DFT results

Hf2NbO6 (P-3m1), -3% biaxial strain in the (0001) plane by r2SCAN => a-axis lattice constant 3.430 Å, c-axis length 9.091 Å, crystal density 9.784 g/cm3, ⟨d_NN⟩ 2.131 Å, shortest O–neighbor distance in the first coordination shell 2.127 Å, maximum first-shell O–neighbour separation r_max 2.516 Å
Pt-Au compound Pt₄Au₃ (R3m) by LDA => N(E) within ~0.2 eV of E_F 0.939 states/eV per atom
cadmium bromide CdBr₂, isolated sheet by HSE06 => calculated lowest direct bandgap 4.644 eV
MgReSbBi (I4/mmm), at 3 GPa by PBEsol => calculated bandgap energy 0.00 eV
HfSiO₄ (Cmmm), at 6 GPa by SCAN => harmonic mean of the directional hole effective masses 1.664 m_0
RbTiSSe (Pmm2) by PBE => E_form -1.16 eV per atom
cadmium tin oxide CdSnO₂ (P2₁/m), at 8 GPa by r2SCAN => a-axis lattice constant 4.959 Å, unit-cell edge length b 3.328 Å, c-axis length 7.573 Å, crystal density 7.077 g/cm3, ⟨d_NN⟩ 2.085 Å, shortest O–neighbor distance in the first coordination shell 2.014 Å
PbSiP2 (P3m1), +0.8% biaxial strain in the (0001) plane by HSEsol => calculated lowest direct bandgap 1.449 eV